With r²SCAN+rVV10, we obtain for CO adsorbed on α-cristobalite SiO2(101) with 2.4 OSiMe3 and 2.4 OH per nm² (coverage 0.61 per nm², intact) (remark: not checked against measurements; one of several forms of this termination) an adsorption energy, negative when adsorption is favourable of -0.28 eV. With ωB97M-V//r²SCAN+rVV10, we obtain for Al(NMe2)3 adsorbed on fluorinated α-Al2O3(0001), with 15.3 bridging F per nm² (coverage 0.73 per nm², intact) (remark: not checked against measurements; counts from the monomer, though the vapour can be largely dimers) an adsorption energy, negative when adsorption is favourable of -0.69 eV. With r²SCAN+rVV10, we obtain for NbCl5 on Si(100)-(2×1) with each dimer atom capped by a single Cl (coverage 0.85 per nm², intact) (remark: not checked against measurements) an adsorption energy, negative when adsorption is favourable of -0.40 eV. Calculations on surface-bound SiCl3N(CH3)2 on silicon-terminated CoSi2(111) with rev-vdW-DF2 (remark: this method missed its lab check) yield a surface binding energy of the adsorbate, Eb (negative if bound) of -0.64 eV and a formation energy w.r.t. CH4(g), NH3(g), SiH4(g), HCl(g) and H2(g) of -1.73 eV. Calculations on ZrCl4 adsorbed on hydroxylated monoclinic HfO2(-111), with 2.3 terminal OH and 2.3 bridging OH per nm² (coverage 0.76 per nm², intact) with RPBE-D3//r²SCAN+rVV10 (remark: not checked against measurements; at best metastable, as a reacted form is lower in r2SCAN+rVV10; a bond of the surface opens) yield an adsorption energy, negative when adsorption is favourable of -2.01 eV. With optB88-vdW//rev-vdW-DF2, we obtain for Ru(10-11) with adsorbed HCN (remark: the same calculation in rev-vdW-DF2 missed its lab check) a surface binding energy of the adsorbate, Eb (negative if bound) of -2.30 eV and a formation energy E_f with respect to gaseous CH4, NH3 and H2 of 0.80 eV. With RPBE-D3//r²SCAN+rVV10, we obtain for EtCOOH adsorbed on Si0.5Ge0.5(100)-(2×1), with one H on each dimer atom (coverage 0.82 per nm², intact) (remark: not checked against measurements; one random arrangement of the alloy; at best metastable, as a reacted form is lower in r2SCAN+rVV10) an adsorption energy, negative when adsorption is favourable of -0.26 eV. With r²SCAN+rVV10, we obtain for atomic N adsorbed on hydroxylated bixbyite Y2O3(111), with 3.1 bridging OH per nm² (coverage 0.52 per nm²) (remark: not checked against measurements; a bond of the surface opens) an adsorption energy, negative when adsorption is favourable of -1.97 eV and an adsorption energy with respect to 1/2 N2(g) of 2.82 eV.